Computed values

PBEsol predicts that H1 N1 Sr1(0 1 0) surface (space group Pnma, #62) (d_slab = 9.7 Å) has an electron affinity of 1.67 eV.
HISS gives a sheet of Se10 Sn4 Ti1 (space group C2/m, #12) (1 monolayer) (remark: doubtful: this k-mesh is coarse for a metal) an electron affinity of 5.54 eV.
r2SCAN gives the (010) surface of LaMoO4 (space group C2/c) (11.4 Å film) an electron affinity of 3.30 eV.
HSE06 predicts that Sc1 Se2(0 0 1) surface (space group C2/m, #12) (d_slab = 20.9 Å) has an electron affinity of 4.21 eV.
rVV10 predicts that a sheet of Al1 As1 S1 Si1 (space group P3m1, #156) (3-layer stack) (remark: doubtful) has an electron affinity of 4.71 eV.
N12 gives cubic calcium hexafluorozirconate(0 0 1) surface (space group Fm-3m, #225) (d_slab = 4.3 Å) an electron affinity of 2.77 eV.
PBEsol gives rubidium pentafluoroantimonate(0 0 1) surface (space group Cmcm, #63) (d_slab = 10.2 Å) an electron affinity of 1.80 eV.
r²SCAN+rVV10 predicts that a sheet of Nb3TeCl7 (space group P-3m1) (2 layers) has an electron affinity of 4.46 eV.
PBEsol gives β-silver cadmium iodide(1 0 1) surface (space group I-42m, #121) (d_slab = 5.7 Å) an electron affinity of 3.43 eV.
HSE06 predicts that Ag1 S2 Y1(1 0 0) surface (space group P2/m, #10) (d_slab = 6.5 Å) has an electron affinity of 2.52 eV.
PBEsol predicts that Se4 Sr5 Te1(0 0 1) surface (space group I4/m, #87) (d_slab = 6.3 Å) has an electron affinity of 2.37 eV.
r2SCAN predicts that Ge1 Hg1 Se1(1 0 0) surface (space group Pmn21, #31) (d_slab = 9.7 Å) has an electron affinity of 4.22 eV.
LDA predicts that S1 Sc1 Se1(1 1 0) surface (space group C2/m, #12) (d_slab = 14.5 Å) has an electron affinity of 3.70 eV.
r2SCAN predicts that Fe1 Pt1 Sb2 Ti2(1 1 0) surface (space group I-42d, #122) (d_slab = 4.3 Å) has an electron affinity of 4.03 eV.
r2SCAN gives gallium niobate(0 1 0) surface (space group Pnc2, #30) (d_slab = 7.0 Å) an electron affinity of 5.69 eV.
SCAN gives a sheet of Bi2 S1 Sb2 Te5 (space group Cm, #8) (2-layer stack) an electron affinity of 4.54 eV.